Formula & Symmetry & Functional & Result \\
\hline
Ca$_{2}$AuP & R$\bar{3}$m & r2SCAN+rVV10 & avg. Bader charge (Ca) 1.44 e; avg. Bader charge (Au) -0.97 e; avg. Bader charge (P) -1.90 e \\
orthorhombic perovskite thulium nickelate & - & r2SCAN+U & avg. Bader charge (Tm) 2.22 e; avg. Bader charge (Ni) 1.43 e; avg. Bader charge (O) -1.22 e \\
ScHfTi & P-6m2 & r²SCAN & avg. Bader charge (Sc) 1.01 e; avg. Bader charge (Hf) -0.47 e; avg. Bader charge (Ti) -0.54 e \\
MgSiO3 post-perovskite & Cmcm & r²SCAN & avg. Bader charge (Mg) 1.77 e; avg. Bader charge (Si) 3.32 e; avg. Bader charge (O) -1.70 e \\
Rb$_{2}$TlMoBr$_{6}$ & Pmmn & r2SCAN+U+rVV10 & avg. Bader charge (Rb) 0.88 e; avg. Bader charge (Tl) 0.71 e; avg. Bader charge (Mo) 1.53 e; avg. Bader charge (Br) -0.67 e \\
La$_{2}$Rh$_{4}$Ge$_{3}$ & Cmce & r²SCAN & avg. Bader charge (La) 1.46 e; avg. Bader charge (Rh) -0.71 e; avg. Bader charge (Ge) -0.03 e \\
SrAl$_{2}$SiO$_{6}$ & C2/c & r²SCAN & avg. Bader charge (Sr) 1.66 e; avg. Bader charge (Al) 2.57 e; avg. Bader charge (Si) 3.34 e; avg. Bader charge (O) -1.69 e \\
BaCrCoP$_{2}$ & I$\bar{4}$m2 & r²SCAN & avg. Bader charge (Ba) 1.33 e; avg. Bader charge (Cr) 0.91 e; avg. Bader charge (Co) 0.18 e; avg. Bader charge (P) -1.21 e \\
ZrTiNi$_{2}$Cu$_{2}$Al$_{2}$ & P$\bar{4}$m2 & r²SCAN & avg. Bader charge (Zr) 1.48 e; avg. Bader charge (Ti) 1.38 e; avg. Bader charge (Ni) -1.50 e; avg. Bader charge (Cu) -1.10 e; avg. Bader charge (Al) 1.18 e \\
Zr4GeTe4 & C2/m & r2SCAN+rVV10 & avg. Bader charge (Zr) 1.57 e; avg. Bader charge (Ge) -1.97 e; avg. Bader charge (Te) -1.07 e \\
Li2EuHfF8 & I-4 & r²SCAN & avg. Bader charge (Li) 0.92 e; avg. Bader charge (Eu) 1.71 e; avg. Bader charge (Hf) 2.93 e; avg. Bader charge (F) -0.81 e \\
Zr$_{5}$Ga$_{2}$Si$_{2}$ & Cmce & r²SCAN & avg. Bader charge (Zr) 1.28 e; avg. Bader charge (Ga) -1.48 e; avg. Bader charge (Si) -1.71 e \\